Simulation summary

Calculations on the gas-phase dissociative ionization e⁻ + SnMe3Ph → SnMe3 + Ph⁺ + 2 e⁻ with PBE0-D3(BJ)//ωB97X-D3(BJ) (remark: not checked against measurements) yield a reaction threshold energy from thermochemistry at 0 K of 11.55 eV.
Calculations on the gas-phase DEA process e⁻ + Mo(O₂CH) → Mo + O₂CH⁻ with ωB97M-V//ωB97X-D3(BJ) (remark: not checked against measurements) yield a reaction threshold energy from thermochemistry at 0 K of 0.30 eV.